crystal, system, method, result
the reactant complex of the gas-phase protolysis CuCl + H2O2 → Cu(OOH) + HCl, singlet, ωB97X-D3(BJ), r(H–Cl) for the bond made in the reaction 4.55 angstrom; H-Cl MBO (bond formed on reaction) 0.00
gas-phase protonolysis TS for HfCl₄ + HI → HfCl₃I + HCl, singlet path, ωB97X-D3(BJ), bond-forming H···Cl distance 1.58 angstrom; Mayer's bond order for the nascent hydrogen-chlorine bond 0.41
precomplex for the vapor-phase conversion of MoCl₅ and Si(OOH)(OSiH₃)₃ into Mo(OOSi(OSiH₃)₃)Cl₄ and HCl, doublet; second reactant: a molecular model of a hydroperoxide; surface modeled: silica, ωB97X-D3(BJ), r(H–Cl) for the bond made in the reaction 2.21 angstrom; H-Cl MBO (bond formed on reaction) 0.10
gas-phase reaction WCl5 + HOSiH2OSiH2OH → W(OSiH2OSiH2OH)Cl4 + HCl, second reactant: a molecular model of a pair of neighbouring silanols; surface modeled: silica, ωB97X-D3(BJ), newly formed H–Cl bond distance in product 2 1.28 angstrom; Mayer bond order of the new H-Cl bond in the second product 0.99
the reactant complex of the gas-phase reaction HfCpCl3 + Si(OH)2(OSiH3)2 → Hf(OSi(OH)(OSiH3)2)CpCl2 + HCl, singlet; second reactant: a molecular model of a geminal silanol; surface modeled: silica, ωB97X-D3(BJ), r(H–Cl) for the bond made in the reaction 2.35 angstrom; H-Cl MBO (bond formed on reaction) 0.06
gas-phase TS connecting the reactants MoOCl₄ and HOSiH₂OSiH₂OH with the products MoO(OSiH₂OSiH₂OH)Cl₃ and HCl, singlet path; second reactant: a molecular model of a pair of neighbouring silanols; surface modeled: silica, ωB97X-D3(BJ), bond-forming H···Cl distance 1.53 angstrom; Mayer's bond order for the nascent hydrogen-chlorine bond 0.55
gas-phase TS connecting the reactants WCl₅ and C₆H₅OH with the products W(OC₆H₅)Cl₄ and HCl, "doublet path; second reactant: a molecular model of a phenolic hydroxyl; surface modeled: an oxidised carbon mask, or a resist", ωB97X-D3(BJ), bond-forming H···Cl distance 1.45 angstrom; Mayer's bond order for the nascent hydrogen-chlorine bond 0.66
the reactant complex of the gas-phase reaction HfCpCl3 + B(OH)(OSiH3)2 → Hf(OB(OSiH3)2)CpCl2 + HCl, singlet; second reactant: a molecular model of boron's hydroxyl; surface modeled: silica, ωB97X-D3(BJ), r(H–Cl) for the bond made in the reaction 2.43 angstrom; H-Cl MBO (bond formed on reaction) 0.05
the transition state of the gas-phase silylation MoCl5 + SiHCl3 → Mo(SiCl3)Cl4 + HCl, doublet path, ωB97X-D3(BJ), bond-forming H···Cl distance 1.58 angstrom; Mayer's bond order for the nascent hydrogen-chlorine bond 0.36
transition state (TS) for gas-phase formation of Mo(N(SiH₃)₂)Cl₄ and HCl from MoCl₅ and SiH₃NHSiH₃, doublet path; second reactant: a molecular model of an imide bridge; surface modeled: silicon nitride, ωB97X-V, bond-forming H···Cl distance 1.45 angstrom; Mayer's bond order for the nascent hydrogen-chlorine bond 0.65
gas-phase protonolysis TS for WCl₅ + N₂H₄ → W(NH₂NH)Cl₄ + HCl, "doublet path, step 1 of 2", ωB97X-D3(BJ), r(H–Cl) for the bond made in the reaction 2.03 angstrom; H-Cl MBO (bond formed on reaction) 0.22
transition state for formation of Pt(SiH₃)Cl(CO)₂ and HCl from PtCl₂(CO)₂ and SiH₄ by homogeneous vapor-phase silylation, "singlet path, step 1 of 2", ωB97X-D3(BJ), r(H–Cl) for the bond made in the reaction 2.83 angstrom; H-Cl MBO (bond formed on reaction) 0.00